Zn2SnGeO6 (R3) | DFT (LDA) | length of lattice vector a 5.121 Å | lattice constant c 13.68 Å
TiLi4O4 (Cmcm) | DFT-PBEsol | length of lattice vector a 7.892 Å | b-axis lattice constant 7.377 Å | lattice constant c 6.108 Å
rammelsbergite (NiAs2) (Pnnm), (1 0 0) facet, 9.3 Å thick film | DFT-PBEsol (remark: doubtful: it includes the strain energy of another functional's geometry) | surface energy γ 1.45 J/m²
chalcopyrite InCuS2 (I-42d), (1 1 0) facet, 7.8 Å thick film | HSE03 | E_vac − E_CBM 4.13 eV; vs experiment: InCuS2 (chalcopyrite, I-42d): electron affinity = 4.04 eV